1. vacancy-compensated Yb-doped Pca2₁ ZrO2, Yb on 18.8% of cation sites and vacancies on 4.69% of O sites, zero external stress, one Zr26Yb6O61 SQS supercell, one domain, index 1 for the long axis and 3 for the polar axis, pointing along P relative to fluorite: DFT (PBEsol) (remark: not checked against measurements; the polar phase is strongly distorted) elastic constant C11 305 GPa, elastic constant C22 378 GPa, elastic constant C33 354 GPa, elastic constant C23 128 GPa, elastic constant C13 87 GPa, elastic constant C12 129 GPa
2. neutral Si–N bond hydrolysis in Si(NH2)3–NHSi(CH3)3 (SiCN cluster model) in water, associative reaction in pure water with 3 more waters included explicitly: ωB97M-V/SMD//B3LYP-D4 (remark: this method missed its lab check) electronic energy of the reactant complex relative to the isolated reactants -42.1 kJ/mol, electronic energy of the first transition state (Si-O bond formation) relative to the separated reactants 21.3 kJ/mol, ΔE_elec of the first intermediate (adduct) vs. separated reactants -67.0 kJ/mol, electronic energy of the second transition state (hydrogen transfer) with respect to the isolated reactants -27.9 kJ/mol, INT2 (adduct) electronic energy relative to infinitely separated reactants -43.5 kJ/mol, electronic energy change from the separated reactants to transition state 3 (hydrogen transfer) -38.2 kJ/mol
3. cubic molybdenum (Mo) (Im-3m, cubic), S substituting for Mo at the unstable stacking fault for 1/2[11-1] slip on (112): PBEsol on r2SCAN geometries (remark: not checked against measurements) segregation energy at the site closest to the fault plane (negative = bound) -1.465 eV
4. reaction 3 Rh(CH2CHCH2)(CO)2(g) + 4 SiH3N(CH3)2(g) → Rh3Si4(s) + 3 CH3CHCH2(g) + 4 HN(CH3)2(g) + 6 CO(g) + 5/2 H2(g): rev-vdW-DF2 (remark: this method missed its lab check, putting depositions too far uphill) electronic energy of reaction -2.58 eV, reaction Gibbs energy at 200 °C with all gaseous species at partial pressures of 1 bar -7.65 eV, reaction Gibbs energy at 300 °C with all gaseous species at partial pressures of 1 bar -8.72 eV, reaction Gibbs energy at 400 °C with all gaseous species at partial pressures of 1 bar -9.76 eV
5. InGaZnO4 in the amorphous phase, Zn atom (bonded to 5 O; 3.47 Å from the defect) at interstitial H (charge -1; as a hydroxyl; nearest metals Zn at 2.5 Å, Zn at 2.6 Å, In at 2.6 Å, In at 2.8 Å and Ga at 2.9 Å): HSE06 on r2SCAN geometries (remark: such values missed their lab check; a learned potential made the glass; metals trap two of the electrons, and in HSE06 such forms are almost never as stable as charge +1; includes a lasting rearrangement of the glass) ⁶⁷Zn quadrupolar coupling constant C_Q 18.3 MHz
6. CdF2(111), reaction Cd* + F* + CH3COOH(g) → Cd(CH3COO)* + HF(g) at a top Cd atom (originally bonded to 7 F), 1.50 nm² cell: rev-vdW-DF2//r2SCAN+rVV10 (remark: not checked against measurements) ligand uptake energy (negative = exothermic) -0.23 eV
7. hexagonal aluminium nitride (AlN) (P63mc, hexagonal), mode I cleavage on (01-12), wurtzite structure, with a stepped cut in a cell of 6.21 × 7.96 Å at 67°: r2SCAN+rVV10 on r2SCAN geometries (remark: not checked against measurements; may depend on the slab's thickness) Griffith work of fracture after relaxation (both fracture surfaces together, lowest-energy structure identified by r2SCAN) 6.78 J m⁻²
8. OH-terminated a-MoO3 (4.1 OH/nm²) as a model for molybdenum native oxide, tetrakis(dimethylamido)molybdenum adsorbed, 1.46 nm² supercell, gas pressure 10 Pa: transition-state theory on rev-vdW-DF2//r2SCAN+rVV10 (remark: not checked against measurements; one patch of a glass that a learned potential made) log10 θeq of the intact molecule at 250 °C, neglecting reactions 0.0
9. pair of neutral V and Sr atoms in vacuum, unrestricted formalism, lowest electronic state obtained: scalar-relativistic MP2 (remark: unlike r2SCAN's) net number of unpaired electrons at 1.4 Å 1, net number of unpaired electrons at 1.5 Å 1, net number of unpaired electrons at 1.6 Å 3
10. bare TiN(100), reaction Hf(MeCp)2Me(OMe) → C14H19HfO* + H* (by C-H scission, with the H going to the surface's N; Hf(MeCp)2Me(OMe) = methoxo(methyl)bis(methylcyclopentadienyl)hafnium), 1.16 nm² cell, gas at 10 Pa: transition-state theory on r2SCAN+rVV10 (remark: this method missed its lab check on sticking probabilities; the product can fall back, so it assumes a further step that takes 1 s; with estimated vibrations) log10 of the site-normalised net rate (s⁻¹) at 150 °C, parallel reactions not considered -11.0, log10 of the site-normalised net rate (s⁻¹) at 250 °C, parallel reactions not considered -12.1, log10 of the site-normalised net rate (s⁻¹) at 350 °C, parallel reactions not considered -12.9, log10 of the site-normalised net rate (s⁻¹) at 450 °C, parallel reactions not considered -13.4
11. amorphous indium gallium zinc oxide with an atomic ratio of In:Ga:Zn = 2:1:2, Ga atom (neighbours O at 1.84, 1.85 and 1.89 Å; nearest metal Zn at 3.09 Å; 1.8 Å from the defect) with the most spin in its sphere at an O vacancy (charge +1; the missing O was bonded to 2 In, 1 Ga and 1 Zn; nearest metals Ga at 1.8 Å, Zn at 1.9 Å, In at 2.7 Å, In at 2.7 Å and Zn at 3.3 Å): LAK on r2SCAN geometries (remark: not checked against measurements; a learned potential made the glass; the isotropic part lacks core polarization; this form is never the stable one in HSE06) ⁶⁹Ga Fermi-contact hyperfine constant 920 MHz, ⁶⁹Ga principal hyperfine coupling (smallest in magnitude) 869 MHz, intermediate-magnitude ⁶⁹Ga A-tensor principal component 869 MHz, principal value of A(⁶⁹Ga) with the largest magnitude 1021 MHz
12. ionization of C10H15N2O8⁻ to its conjugate base C10H14N2O8²⁻ and H⁺ in aqueous solution, ligand, in any protonation state: ethylenediaminetetraacetate: ωB97M-V/SMD//B3LYP-D4 with 12 explicit outer waters (remark: the method's mean absolute error on like measurements is 1.1 log units) pK_a at 25 °C 4.0, standard reaction Gibbs energy at 25 °C 22.7 kJ/mol
13. CaF2(111), ligand transfer F* + Al(CH3)3 → CH3* + AlF(CH3)2, which hands CH3 to a top Ca atom (originally bonded to 7 F), 1.52 nm² cell: ωB97M-V//r2SCAN+rVV10 (remark: not checked against measurements; the ligand ends on another atom) E_rxn, isolated reactants to isolated products 1.06 eV
14. CH3OH_ad → CH2OH_ad + H_ad on RhSi(011) (MnP-type, Si-terminated, axes b < a < c): optB88-vdW//rev-vdW-DF2 (remark: the same calculation in rev-vdW-DF2 missed its lab check) activation energy from the adsorbed reactant 1.52 eV, saddle-point energy with respect to the gaseous reactant 0.61 eV
15. a (111) superlattice of perovskite SrTiO3 and SrSnO3, 2 and 2 cation planes in turn, stress-free, space group Pc, pseudocubic axes a ≤ b ≤ c, single domain at 0 K and fixed strain: DFT (LDA) (remark: the same calculation in r2SCAN+rVV10 missed its lab check; omits the quantum motion that keeps real SrTiO3 non-polar) smallest eigenvalue of the static dielectric tensor 31.3, principal static dielectric constant ε2 (ε1 ≤ ε2 ≤ ε3) 49.5, largest eigenvalue of the static dielectric tensor 60.8
16. the gas-phase dissociative electron attachment e⁻ + FeOCl → FeCl + O⁻: CCSD(T)//ωB97X-D3(BJ) (remark: not checked against measurements; some of this molecule's thresholds have a large triples correction; a ground state's spin is unsure) thermochemical threshold Eth(0 K) 3.41 eV
17. bare (10-10) face of GaN, C atom (in C2H5O; bonded to 3 H and C) of reacted EtOH (split into C2H5O (on Ga) and H (on N)), adsorption density 1.01 nm⁻²: PBEsol ΔSCF on r2SCAN+rVV10 geometries (remark: not checked against measurements; other products may be lower) core-level C 1s binding-energy shift (relative to C bonded to 3 H and C in gaseous EtOH) -1.35 eV
18. polar orthorhombic (Pca21) ZrO2 with Se on 1.56% of the anion sites, Zr32O63Se supercell, zero stress: DFT (PBEsol) (remark: not checked against measurements) arithmetic mean of the Voigt and Reuss bulk moduli 200 GPa, polycrystalline shear modulus in the Hill approximation 98 GPa
19. anatase (TiO2)_16 containing 1 substitutional Ge at Ti positions, stress-free, space group P-4m2, the ideal anatase cell's axes a ≤ b, single domain at 0 K and fixed strain: DFT (LDA) (remark: the same calculation in r2SCAN+rVV10 missed its lab check) effective k value along b over ±1 MV/cm 45.6, induced polarisation along the b axis at 1 MV/cm 3.95 μC/cm2, ESD at 1 MV/cm along b 1.97 J/cm³
20. wurtzite Al0.67Sc0.33N co-doped with Be on 4.17% of cation sites and O on 4.17% of anion sites, zero external stress, random alloy modelled by one Al30Sc16Be2N46O2 SQS: DFT (LDA) open-circuit LA velocity along c, vL^D 8.50 km/s
21. β-trisilicon tetranitride, Si interstitial, spin state with total moment 1 μB for defect charge -1 and 0 μB for defect charge -2: DFT (r2SCAN) (remark: such values missed their lab check) reorganization energy in charge state -1, from the optimized geometry of charge state -2 1.51 eV, Huang–Rhys S of the final charge state -1 after a vertical transition at the geometry of charge state -2 40, effective phonon energy ħΩ in charge state -1, along the -1/-2 configuration coordinate 34 meV, reorganization energy in charge state -2, from the optimized geometry of charge state -1 0.96 eV, Huang–Rhys S of the final charge state -2 after a vertical transition at the geometry of charge state -1 23, effective phonon energy ħΩ in charge state -2, along the -1/-2 configuration coordinate 35 meV
22. the reaction Ni(CH2CHCH2)Cp(g) + Si2H6(g) → NiSi2(s) + 4 C2H2(g) + 4 H2(g): RPBE//rev-vdW-DF2 (remark: this method missed its lab check, putting depositions too far uphill) electronic energy of reaction 6.44 eV, reaction Gibbs energy at 200 °C with all gaseous species at partial pressures of 1 bar 1.95 eV, reaction Gibbs energy at 300 °C with all gaseous species at partial pressures of 1 bar 1.14 eV, reaction Gibbs energy at 400 °C with all gaseous species at partial pressures of 1 bar 0.32 eV
23. gas-phase reaction SbH2(NiPr2) → SbH2 + NiPr2: CCSD(T)//PBE0-D3(BJ) (remark: not checked against measurements) BDE_298 198.3 kJ/mol
24. clean (10-10) facet of wurtzite-phase ZnO, reaction HfCl3* → HfCl2* + Cl* (further dissociation; following HfCl4 → HfCl3* + Cl*; the grafted Hf is bonded to three O of the surface), A = 1.34 nm² per surface cell: r2SCAN+rVV10 Bader charge of the reacting O atom at the transition state -1.28 e, Bader charge of the reacting Hf atom at the transition state 2.57 e, Bader charge of the reacting Cl atom at the transition state -0.65 e